compound  case  theory  remark  result
N on O's site with added F near the interface of amorphous HfO2 on amorphous In2O3  2.3 Å into the amorphous In2O3 from interface 1  hybrid DFT (HSE06)  one site in one model; includes a wider rearrangement of the stack; an unsure charge correction; its depth differs with its charge; not checked against measurements  ΔE_pass relative to F₂ molecules, EF at mid-gap of a-In₂O₃ (negative = exothermic) -3.28 eV; ΔE_pass for HF → passivated defect + 1/2 H₂, EF at midgap of a-In₂O₃ (negative = exothermic) -0.37 eV
O vacancy with added F near the interface of amorphous Al₂O₃ on β-Ga₂O₃(2̄01)  1.4 Å deep in a-Al₂O₃, measured from interface 1  hybrid DFT (HSE06)  one site in one model; a lower structure may be missing; not checked against measurements  passivation reaction energy (negative if exothermic) exchanging atoms with F2 molecules (Fermi level at mid-gap of β-Ga2O3) -4.63 eV; passivation reaction energy (negative if exothermic) from HF, releasing 1/2 H2 (Fermi level at mid-gap of β-Ga2O3) -1.72 eV
O vacancy with added 2 F near the interface of La-doped HfO2/SiO2 on Si(001)  0.2 Å on the HfO₂ side of interface 2, the first interface of SiO₂ with HfO₂  DFT (r2SCAN)  one site in one model; includes a wider rearrangement of the stack; a lower structure may be missing; not checked against measurements  ΔE_rxn for passivation (ref. molecular F₂, EF at Si midgap, neg. = exothermic) -8.80 eV; passivation reaction energy (negative if exothermic) from 2 HF, releasing H2 (Fermi level at mid-gap of Si) -3.16 eV
regular Si-Si bond with added 2 F near the interface of SiO2 on relaxed Si0.5Ge0.5(001)  located in Si₀.₅Ge₀.₅, interface 2 at a distance of 0.7 Å  HISS  one site in one model; not checked against measurements  passivation reaction energy relative to F₂ molecules, with the Fermi level at Si₀.₅Ge₀.₅ midgap (negative if exothermic) -8.07 eV; passivation reaction energy (negative if exothermic) from 2 HF, releasing H2 (Fermi level at mid-gap of Si0.5Ge0.5) -1.98 eV
substitutional W on an Ga site with added F near the amorphous HfO₂/amorphous InGaZnO₄ interface  6.1 Å deep in a-InGaZnO₄, measured from interface 1  DFT (r2SCAN)  one site in one model; includes a wider rearrangement of the stack; an unsure charge correction; not checked against measurements  ΔE_pass relative to F₂ molecules, EF at mid-gap of a-InGaZnO₄ (negative = exothermic) -1.72 eV; ΔE_pass for HF → passivated defect + 1/2 H₂, EF at midgap of a-InGaZnO₄ (negative = exothermic) 1.10 eV
an O vacancy with added F near the interface of amorphous HfO2 on amorphous Al2O3  0.1 Å into the amorphous Al2O3 from interface 1  DFT (r2SCAN)  one site in one model; the defect moves or rebonds away from this site; a lower structure may be missing; includes a wider rearrangement of the stack; not checked against measurements  ΔE_pass relative to F₂ molecules, EF at mid-gap of a-HfO₂ (negative = exothermic) -3.76 eV; ΔE_pass for HF → passivated defect + 1/2 H₂, EF at midgap of a-HfO₂ (negative = exothermic) -0.94 eV
N dangling bond (back-bonded to two Si atoms) with added F near the Si₃N₄/Si(001) interface  4.1 Å deep in a-Si₃N₄, measured from interface 2  DFT (r2SCAN)  one site in one model; the site was built around H, so may be tight; a lower structure may be missing; not checked against measurements  ΔE_rxn for passivation (ref. molecular F₂, EF at Si midgap, neg. = exothermic) 0.02 eV; energy of passivation by HF with elimination of 1/2 H₂ (EF midway between the Si VBM and CBM, negative if exothermic) 2.83 eV
C on Si's site with added F near the interface of nitrided SiO2 on the polar faces of 4H-SiC  depth 0.7 Å into 4H-SiC measured from interface 1, the (0001) Si face of 4H-SiC facing nitrided SiO₂  DFT (r2SCAN)  one site in one model; not checked against measurements  passivation energy E_pass vs. F₂ molecules at EF = Ev + Eg/2 of 4H-SiC (exothermic if negative) -4.39 eV; HF-based passivation reaction energy with 1/2 H₂ by-product (negative if exothermic), Fermi energy at mid-gap of 4H-SiC -1.58 eV
nitrogen dangling bond with three Ga neighbours plus an added F atom, near the interface of Si₃N₄ grown on the polar faces of GaN  d = 1.1 Å into GaN, interface 2: N-polar GaN(0001̄)/Si₃N₄  hybrid DFT (HSE06)  one site in one model; the site was built around H, so may be tight; a lower structure may be missing; the passivant doesn't stay bonded at the defect; the defect moves or rebonds away from this site; its depth differs with its charge; not checked against measurements  passivation reaction energy relative to F₂ molecules, with the Fermi level at GaN midgap (negative if exothermic) -2.29 eV; passivation energy ΔE_pass with HF as precursor and 1/2 H₂ as by-product (negative = exothermic), EF at midgap of GaN 0.61 eV
a P vacancy with added F near the interface of Al2O3 on In-terminated InP(001)  2.0 Å into the InP from interface 1, the upper cation-terminated (001) face of InP against Al2O3  HISS  one site in one model; includes a wider rearrangement of the stack; its depth differs with its charge; not checked against measurements  passivation reaction energy relative to F₂ molecules, with the Fermi level at InP midgap (negative if exothermic) -4.16 eV; passivation energy ΔE_pass with HF as precursor and 1/2 H₂ as by-product (negative = exothermic), EF at midgap of InP -1.12 eV
Si dangling bond (backed by two Si and one Ge) with added F near the interface of nitrided SiO2 on Si0.75Ge0.25(110) strained to Si  located in Si₀.₇₅Ge₀.₂₅, interface 1 at a distance of 0.7 Å  hybrid DFT (HSE06)  one site in one model; the site was built around H, so may be tight; a lower structure may be missing; not checked against measurements  passivation reaction energy relative to F₂ molecules, with the Fermi level at Si₀.₇₅Ge₀.₂₅ midgap (negative if exothermic) -4.81 eV; passivation energy ΔE_pass with HF as precursor and 1/2 H₂ as by-product (negative = exothermic), EF at midgap of Si₀.₇₅Ge₀.₂₅ -1.91 eV
V_N–F complex near the SiO₂/polar GaN interface  d = 5.9 Å into GaN, interface 2: N-polar GaN(0001̄)/SiO₂  HISS  one site in one model; not checked against measurements  passivation reaction energy relative to F₂ molecules, with the Fermi level at GaN midgap (negative if exothermic) -4.58 eV; passivation energy ΔE_pass with HF as precursor and 1/2 H₂ as by-product (negative = exothermic), EF at midgap of GaN -1.54 eV